Q: What does r2SCAN give for Sr2Pd5P2 (P4/mmm)?
A: The (ρλ)_max (worst transport axis) is 24.4 ×10⁻¹⁶ Ω m².

Q: What does r2SCAN give for Ba$_{3}$Ag$_{2}$Au$_{3}$ (Cmcm, #63)?
A: The (ρλ)_max (worst transport axis) is 43.8 ×10⁻¹⁶ Ω m².

Task: estimate the r2SCAN result for Sc$_{5}$Pd$_{6}$Ga (Immm, #71).
Answer: (ρλ)_max (worst transport axis) 15.7 ×10⁻¹⁶ Ω m²

Task: estimate the r2SCAN result for Ca$_{2}$Ir$_{3}$AuGe$_{4}$ (P$\bar{4}$m2, #115).
Answer: (ρλ)_max (worst transport axis) 34.0 ×10⁻¹⁶ Ω m²